α-Si3N4: calculated and measured properties

### Cohesive energy
| source | value | notes |
|---|---|---|
| diffusion Monte Carlo on cohesion (with LDA's fixed nodes) | 6.098 eV/atom | calculated |
| r²SCAN+rVV10 | 6.14 eV/atom | calculated |
| r²SCAN | 6.02 eV/atom | calculated |
| measured | 3993.2 kJ/mol, or 5.9124 eV per atom | α |

### Young's modulus
| source | value | notes |
|---|---|---|
| PBEsol | 328.4 GPa | calculated |
| r²SCAN+rVV10 | 360 GPa | calculated |
| PET-OMAD-S (machine-learned potential) | 308.4 GPa | calculated |
| PET-MAD-S 1.6 (machine-learned potential) | 343.3 GPa | calculated |
| r²SCAN | 362 GPa | calculated |
| MACE-MPA-0 (machine-learned potential) | 335.3 GPa | calculated |
| measured | 310 GPa | α, ceramic |
| measured | 320 GPa | α, ceramic |